Computed values

formula  symmetry  theory  volume [Å³ per atom]
trigonal CuBSe2  P3m1  DFT (LDA)  17
rhombohedral TiMoC2  R-3m  DFT-r2SCAN  10
RbZn2Al2  I4/mmm  DFT-PBEsol  23
trigonal MgZn5O6  P3m1  PET-OMat-S (machine-learned potential)  12